Within r²SCAN, monoclinic La₄S₄Se (space group No. 12) is found to have a La-site bond length averaged over the 6 nearest neighbours of 2.953 Å.

Within HSE, monoclinic Ca₂LaO₆Ru (space group No. 12) is found to have a La-site bond length averaged over the 6 nearest neighbours of 2.366 Å.

monoclinic Ba₂LaNbO₆ (space group No. 12) was studied in GGA-PBEsol, where its La-site bond length averaged over the 6 nearest neighbours equals 2.370 Å.